Calculated properties

formula & space group & case & functional & heat of formation [eV per atom] \\
\hline
ordered Ta$_{0.5}$Nb$_{0.5}$P & C2 & - & PET-OMAD-S (machine-learned potential) & -1.07 \\
TlSe-type TlInTe$_2$ & - & - & PBEsol & -0.33 \\
SnPtS2Se2 & Pm & - & SevenNet-l3i5+D3(BJ) (machine-learned potential) & -0.43 \\
ordered Cd$_{0.5}$Zn$_{0.5}$Cl$_2$ & P2/m & 2D form, 1-layer & PBE+D3(BJ) & -1.13 \\
B2 CoFe & - & - & SevenNet-0 (machine-learned potential) & -0.07 \\
ordered CdSe$_{0.5}$S$_{0.5}$ & Cm & - & PBEsol & -0.60 \\
ordered Mg$_{0.2}$Cd$_{0.6}$Hg$_{0.2}$Te & Imm2 & - & MACE-MPA-0 (machine-learned potential) & -0.51 \\
AgTe$_2$Se & I4/mmm & - & PBE & -0.03 \\